Computed values

formula, space group, system, theory, remark, result
zinc-blende CdTe, F-43m, "interstitial Te, net spin 1 μB at charge +1 and 0 μB at charge 0", DD-r2SCAN, "such barriers missed their lab check, and real ones can be far lower", Marcus capture barrier (electron capture at charge +1) 1.16 eV; Marcus capture barrier (hole capture at charge 0) 0.02 eV
hexagonal lanthanum sesquioxide, -, "point defect Co_{La}, N↑ − N↓ equivalent to 4 μB at q = 0 and 3 μB at q = -1", HISS, "the host also self-traps holes; such barriers missed their lab check, and real ones can be far lower", Marcus capture barrier (hole capture at charge -1) 0.16 eV
anatase titanium(IV) oxide, -, "point defect Fe_{Ti}, N↑ − N↓ equivalent to 3 μB at q = +1 and 4 μB at q = 0", r²SCAN, "the same atoms are lower as another defect; such barriers missed their lab check, and real ones can be far lower", Marcus capture barrier (electron capture at charge +1) 0.16 eV
diamond cubic elemental silicon, -, "(Pt_{Si} + Sb_{Si}) complex, N↑ − N↓ equivalent to 0 μB at q = +1 and 1 μB at q = 0", HSE, "such barriers missed their lab check, and real ones can be far lower", Marcus capture barrier (electron capture at charge +1) 0.34 eV; Marcus capture barrier (hole capture at charge 0) 0.33 eV
alpha-quartz SiO2, P3221, "N on O's site next to interstitial Li, net spin 1 μB at charge -1 and 0 μB at charge -2, in a metastable form at charge -2", r²SCAN, "one charge is never the lowest (negative U); the pair isn't bound at some charges; one vibration describes it poorly; from an extrapolated curve; such barriers missed their lab check, and real ones can be far lower", Marcus capture barrier (electron capture at charge -1) 0.42 eV; Marcus capture barrier (hole capture at charge -2) 2.01 eV
monoclinic HfO2, P21/c, "N on O's site next to N on O's site, on the O site with 3 Hf neighbours at a mean 2.08 Å and the O site with 3 Hf neighbours at a mean 2.08 Å, net spin 1 μB at charge +3 and 2 μB at charge +2, in a metastable form at charge +3", r²SCAN, "it has rearranged away from the named sites; the spin is unsure; the host also self-traps holes; such barriers missed their lab check, and real ones can be far lower", Marcus capture barrier (hole capture at charge +2) 0.00 eV
corundum (aluminum(III) oxide), -, "point defect As_{Al}, N↑ − N↓ equivalent to 0 μB at q = +2 and 1 μB at q = +1", r²SCAN, "one charge is never the lowest (negative U); such barriers missed their lab check, and real ones can be far lower", Marcus capture barrier (electron capture at charge +2) 0.61 eV; classical capture barrier from the configuration-coordinate curves (hole capture at charge +1) 0.29 eV; Marcus capture barrier (hole capture at charge +1) 0.16 eV
4H-carborundum, -, "(B_{C} + H_{i}) complex, quasi-cubic C site, spin moment 1 μB in charge state -1 and 0 μB in charge state -2", r²SCAN, "one charge is never the lowest (negative U); the pair isn't bound at some charges; other motions may carry the capture; the carrier moves to other atoms on the way, and a lower barrier may exist; one vibration describes it poorly; from an extrapolated curve; such barriers missed their lab check, and real ones can be far lower", Marcus capture barrier (hole capture at charge -2) 0.08 eV
wurtzite aluminium nitride, "P6_3mc, no. 186", "point defect Pt_{Al}, N↑ − N↓ equivalent to 3 μB at q = 0 and 2 μB at q = -1", HSE, "such barriers missed their lab check, and real ones can be far lower", Marcus capture barrier (electron capture at charge 0) 1.89 eV; classical capture barrier from the configuration-coordinate curves (hole capture at charge -1) 2.27 eV; Marcus capture barrier (hole capture at charge -1) 2.00 eV
bixbyite diindium trioxide, -, "point defect As_{O}, total magnetic moment 0 μB for q = +5 and 1 μB for q = +4, metastable configuration at q = +5", HISS, "it has rearranged away from the named sites; one charge is never the lowest (negative U); an unsure charge correction; one vibration describes it poorly; the host also self-traps holes; from an extrapolated curve; such barriers missed their lab check, and real ones can be far lower", Marcus capture barrier (hole capture at charge +4) 0.00 eV
germanium-I, -, "(S_{Ge} + V_{Ge}) complex, N↑ − N↓ equivalent to 0 μB at q = 0 and 1 μB at q = -1", HISS, "the spin is unsure; such barriers missed their lab check, and real ones can be far lower", Marcus capture barrier (electron capture at charge 0) 0.65 eV; Marcus capture barrier (hole capture at charge -1) 0.19 eV
zinc blende aluminium arsenide, "F-43m, no. 216", "point defect Cr_{Al}, N↑ − N↓ equivalent to 2 μB at q = +1 and 3 μB at q = 0", HISS, "may be a broken-symmetry spin state; such barriers missed their lab check, and real ones can be far lower", Marcus capture barrier (hole capture at charge 0) 0.03 eV